Compound & Case & Method & Remark & Oxygen-17 quadrupolar coupling C_Q [MHz] & Quadrupolar asymmetry \\
\hline
low-density a-InGaZnO4 (ρ = 5.24 g/cm³) & O atom (bonded to 2 In and 1 Zn at 1.92 to 2.14 Å), non-defective cell, melt-quench realization 7 & r2SCAN & such values missed their lab check; a learned potential made the glass & 4.43 & 0.31 \\